DFT results

formula, symmetry, case, method, remark, E_surf [J/m2], experiment
AlAs3GaIn (11-20) surface, P3m1, 8.2 Å thin film, DFT (PBE), doubtful: it includes the strain energy of another functional's geometry, 0.50, -
AgAu3In (11-20) surface, P3m1, 6.9 Å thin film, DFT (PBEsol), doubtful: it includes the strain energy of another functional's geometry, 0.89, -
ordered In0.8Al0.2N (110) surface, C2/m, 6.1 Å thin film, DFT (PBEsol), -, 1.84, -
Cd3HgTe5Zn (11-20) surface, R3m, 9.2 Å thin film, PET-OMAD-S (machine-learned potential), -, 0.23, -
Co2NiSi6, P-3m1, "(11-20) surface, 3.8 Å film", DFT (PBEsol), -, 1.80, -
AlFe (110) surface, Pm-3m, 6.1 Å thin film, PBE+rVV10L, doubtful: it includes the strain energy of another functional's geometry, 2.32, -
theta-NTa (11-20) surface, P-6m2, 10.2 Å thin film, DFT (PBE), doubtful: it includes the strain energy of another functional's geometry, 3.28, -
MgO (110) surface, -, 15.0 Å thin film, DFT (PBEsol), doubtful: it includes the strain energy of another functional's geometry, 2.31, MgO (Fm-3m): mean surface energy 1.2 J/m² (298 K)
CNNbTa (11-20) surface, R3m, 6.3 Å thin film, PET-OMat-S (machine-learned potential), -, 2.48, -
GeSiW (110) surface, I4mm, 9.3 Å thin film, revPBE, doubtful: it includes the strain energy of another functional's geometry, 1.84, -
Ge2W (110) surface, I4/mmm, 7.0 Å thin film, PET-MAD-S 1.6 (machine-learned potential), -, 1.57, -
Al2NbRu4Ti (10-10) surface, R-3m, 3.7 Å thin film, WC, doubtful: it includes the strain energy of another functional's geometry, 3.09, -
BNbO4, I41/amd, "(110) surface, 8.8 Å film", MACE-MPA-0 (machine-learned potential), -, 1.25, -
β-Sn3N4, P63/m, "(0001) surface, 8.7 Å film", PET-OMAD-S (machine-learned potential), -, 1.67, -
ordered W0.6Mo0.4 (010) surface, Fmmm, 8.9 Å thin film, DFT (PBEsol), -, 3.37, -
AsLi3 (11-20) surface, P6/mmm, 11.3 Å thin film, DFT (PBEsol), doubtful: it includes the strain energy of another functional's geometry, 0.56, -
NbSi4Ti (010) surface, Amm2, 7.1 Å thin film, DFT (PBE), -, 1.80, -
L21 MgNi2Sn (110) surface, -, 6.5 Å thin film, DFT (PBEsol), -, 1.23, -
TiTaNbC3, I4mm, "(110) surface, 6.7 Å film", PET-MAD-S 1.6 (machine-learned potential), -, 1.72, -
C6NbTa5 (100) surface, C2/m, 14.2 Å thin film, DFT (r2SCAN), doubtful: it includes the strain energy of another functional's geometry, 3.44, -
SrAg2Hg, Cmcm, "(001) surface, 11.3 Å film", DFT (PBE), -, 0.63, -
B2 NiMn, Pm-3m, "(110) surface, 4.1 Å film", WC, doubtful: it includes the strain energy of another functional's geometry, 2.28, -
InN2Y (110) surface, P4/mmm, 9.5 Å thin film, DFT (PBE), doubtful: it includes the strain energy of another functional's geometry, 0.73, -
YTaO4, I-4m2, "(100) surface, 4.0 Å film", SevenNet-l3i5 (machine-learned potential), -, 0.57, -
PPbSY (110) surface, P4/mmm, 8.7 Å thin film, PET-OMat-S (machine-learned potential), -, 0.41, -
CGeSi4 (010) surface, Cm, 3.6 Å thin film, DFT (PBEsol), -, 1.07, -
Ag2Mo3 (100) surface, C2/m, 6.8 Å thin film, DFT (PBEsol), -, 3.04, -
scheelite LuO4V (001) surface, -, 5.5 Å thin film, DFT (PBEsol), -, 0.74, -
moganite (SiO2), C2/c, "(001) surface, 10.3 Å film", TPSS, doubtful: it includes the strain energy of another functional's geometry, 2.20, "SiO2 (amorphous, fused silica): mean surface energy 0.3 J/m² (approximate, solid-vapour)"
Ge2SbScTe5 (010) surface, Cm, 11.9 Å thin film, DFT (PBE), doubtful: it includes the strain energy of another functional's geometry, 0.08, -
Cr2Ge6Mo (001) surface, C222, 20.0 Å thin film, DFT (PBE), doubtful, 1.09, -
AlGa2P3 (11-20) surface, P3m1, 7.7 Å thin film, PBE+D3, -, 0.97, -